{"formula": "Ta", "sg": "Im3̄m", "case": "carbon interstitial at an edge dislocation with Burgers vector b = 1/2⟨111⟩, 1/2⟨111⟩(110) slip system, dislocation line along ⟨112⟩, one defect every 8.0 Å along the dislocation", "xc": "PBEsol", "distance between C and its closest neighboring atom at the core [Å]": 2.13, "Löwdin charge on C at the dislocation core [e]": -0.66, "distance of the lowest-energy site from the dislocation core centre [Å]": 2.3, "percentage excess in Voronoi volume at its preferred site in the pristine core [%]": 3.1}